r2SCAN gives the (112) surface of LaCoSi3 (space group I4mm) (no spin) an E_surf of 1.28 J/m².